{"formula": "Ir₆RuHf", "sg": "P4/mmm", "xc": "r2SCAN meta-GGA", "ΔH_f [eV per atom]": -0.38}
{"formula": "Ni₃V₂Ge", "sg": "P6₃/mmc", "xc": "r2SCAN meta-GGA", "ΔH_f [eV per atom]": -0.28}
{"formula": "C₂HAg₂ClN₂S₂", "sg": "P2₁/c", "xc": "r2SCAN+rVV10", "ΔH_f [eV per atom]": 0.01}
{"formula": "C20H14Co", "sg": "P-1", "xc": "r2SCAN+rVV10", "ΔH_f [eV per atom]": 0.07}
{"formula": "Rh₈Sc", "sg": "I4/mmm", "xc": "r2SCAN meta-GGA", "ΔH_f [eV per atom]": -0.23}
{"formula": "Ga₄Hg₃I₄", "sg": "C2/m", "xc": "r2SCAN+rVV10", "ΔH_f [eV per atom]": -0.15}
{"formula": "Pa₃NaRb₃Se₈", "sg": "R3̄m", "xc": "r2SCAN+rVV10", "ΔH_f [eV per atom]": -1.58}
{"formula": "Al₂CoF₉", "sg": "C2/m", "xc": "r2SCAN+U", "ΔH_f [eV per atom]": -3.27}
{"formula": "AlFeB", "sg": "Pmma", "xc": "r2SCAN meta-GGA", "ΔH_f [eV per atom]": -0.14}
{"formula": "K2TlPuBr6", "sg": "P21/c", "xc": "r2SCAN+U", "ΔH_f [eV per atom]": -1.80}
{"formula": "C₈H₈AgF₃N₄O₃S", "sg": "P1̄", "xc": "r2SCAN+rVV10", "ΔH_f [eV per atom]": -0.48}
{"formula": "L21 SnHfCo₂", "xc": "r2SCAN meta-GGA", "ΔH_f [eV per atom]": -0.39}
{"formula": "Ta₃AgO₈", "sg": "Ibam", "xc": "r2SCAN meta-GGA", "ΔH_f [eV per atom]": -2.73}
{"formula": "Y4CoAg", "sg": "F-43m", "xc": "r2SCAN meta-GGA", "ΔH_f [eV per atom]": -0.13}
{"formula": "NbEu₆O₁₂", "sg": "R3̄", "xc": "r2SCAN meta-GGA", "ΔH_f [eV per atom]": -3.10}
{"formula": "BaSnCl6", "sg": "Cc", "xc": "r2SCAN+rVV10", "ΔH_f [eV per atom]": -1.88}
{"formula": "Li₅CmO₅", "sg": "C2/m", "xc": "r2SCAN meta-GGA", "ΔH_f [eV per atom]": -2.17}
{"formula": "Ti₂Li₆O₇", "sg": "P1̄", "xc": "r2SCAN meta-GGA", "ΔH_f [eV per atom]": -2.70}
{"formula": "SmKFr₂F₆", "sg": "Fm3̄m", "xc": "r2SCAN meta-GGA", "ΔH_f [eV per atom]": -3.53}
{"formula": "ReDy₃O₇", "sg": "C222₁", "xc": "r2SCAN meta-GGA", "ΔH_f [eV per atom]": -3.24}
{"formula": "Y3NiSi3", "sg": "Imm2", "xc": "r2SCAN meta-GGA", "ΔH_f [eV per atom]": -0.84}
{"formula": "CaNi4Al8", "sg": "I4/mmm", "xc": "r2SCAN meta-GGA", "ΔH_f [eV per atom]": -0.55}
{"formula": "Pu₂KF₁₁", "sg": "Ibam", "xc": "r2SCAN+U", "ΔH_f [eV per atom]": -3.33}
{"formula": "InScCl₄", "sg": "Pbcn", "xc": "r2SCAN+rVV10", "ΔH_f [eV per atom]": -1.99}
{"formula": "HgBiRbI₆", "sg": "P312", "xc": "r2SCAN+rVV10", "ΔH_f [eV per atom]": -0.67}
{"formula": "TaBaTlS₄", "sg": "P2₁/m", "xc": "r2SCAN+rVV10", "ΔH_f [eV per atom]": -1.41}
{"formula": "Ga₃Pd₄MgY₂", "sg": "P4̄m2", "xc": "r2SCAN meta-GGA", "ΔH_f [eV per atom]": -0.81}
{"formula": "Zn₂Au₆Ca", "sg": "P6/mmm", "xc": "r2SCAN meta-GGA", "ΔH_f [eV per atom]": -0.31}
{"formula": "Nb₂Ac₃N₅S₂", "sg": "I4/mmm", "xc": "r2SCAN meta-GGA", "ΔH_f [eV per atom]": -1.78}
{"formula": "C2H3N5O2", "sg": "P21/c", "xc": "r2SCAN+rVV10", "ΔH_f [eV per atom]": 0.05}
{"formula": "MnRuZn2", "sg": "I4/mmm", "xc": "r2SCAN meta-GGA", "ΔH_f [eV per atom]": -0.18}
{"formula": "ordered K₀.₅Na₀.₅FeCl₃", "sg": "C2/c", "xc": "r2SCAN+U+rVV10", "ΔH_f [eV per atom]": -1.56}